{"formula": "Al2Nb3", "sg": "P4/mbm, #127", "case": "(100) surface plane, 7.0 Å thick film", "xc": "AM05", "remark": "doubtful: it includes the strain energy of another functional's geometry", "γ_surf [J/m²]": 2.72}
{"formula": "Pt2Co", "sg": "Cmcm, #63", "case": "(001) surface plane, 9.5 Å thick film", "xc": "SevenNet-l3i5 (machine-learned potential)", "γ_surf [J/m²]": 2.09}
{"formula": "Co3Sc2Si", "sg": "P6_3/mmc, #194", "case": "(10-10) surface plane, 8.6 Å thick film", "xc": "r²SCAN", "remark": "doubtful: it includes the strain energy of another functional's geometry", "γ_surf [J/m²]": 2.07}
{"formula": "AlFe2Si", "sg": "P4/mmm, #123", "case": "(110) surface plane, 15.7 Å thick film", "xc": "MACE-MPA-0 (machine-learned potential)", "γ_surf [J/m²]": 1.78}
{"formula": "W5As4", "sg": "I4/m, #87", "case": "(110) surface plane, 6.8 Å thick film", "xc": "r2SCAN+SOC", "remark": "doubtful: it includes the strain energy of another functional's geometry", "γ_surf [J/m²]": 1.18}
{"formula": "CrAgTe2", "sg": "R-3m, #166", "case": "(11-20) surface plane, 7.9 Å thick film", "xc": "GGA-PBEsol", "γ_surf [J/m²]": 0.45}
{"formula": "KHO", "sg": "P2_1/c, #14", "case": "(010) surface plane, 5.9 Å thick film", "xc": "HSEsol", "remark": "doubtful: it includes the strain energy of another functional's geometry", "γ_surf [J/m²]": 0.37}
{"formula": "Al3RhRu3Ti", "sg": "P4mm, #99", "case": "(110) surface plane, 10.6 Å thick film", "xc": "SevenNet-0 (machine-learned potential)", "γ_surf [J/m²]": 2.04}